- Zn$_{2}$In$_{2}$GaGe (zinc indium gallium germanide) in P1, #1: PET-MAD-S 1.6 (machine-learned potential) (remark: doubtful) formation enthalpy 0.1 eV atom⁻¹
- Tl$_{2}$CaSe$_{2}$O$_{8}$ in R$\bar{3}$m, #166: SevenNet-0 (machine-learned potential) formation enthalpy -1.2 eV atom⁻¹
- intermetallic Mn$_{2}$Fe$_{5}$Pd$_{3}$ in P2/m, #10: rev-vdW-DF2 (remark: doubtful: it includes the strain energy of another functional's geometry) formation enthalpy 0.1 eV atom⁻¹
- intermetallic La$_{3}$Cu$_{4}$Al$_{4}$ in I$\bar{4}$3m, #217: PBEsol formation enthalpy -0.3 eV atom⁻¹